r²SCAN with semicore states gives a Zn atom (bonded to 4 O at 1.89 to 2.12 Å) in InGaZnO4 in the amorphous state (pristine structure from quench run 2) (remark: such values missed their lab check; a learned potential made the glass) a C_Q(⁶⁷Zn) of 41.5 MHz.